With PBEsol, we obtain for rhombohedral BaSr2Zr2Nb2O12 [R3m] (remark: doubtful: the cell and its end members may not have kept one structure) an alloy formation enthalpy from the R-3m parent compounds Sr3Zr2Nb2O12 and Ba3Zr2Nb2O12 of -1.266 meV atom⁻¹.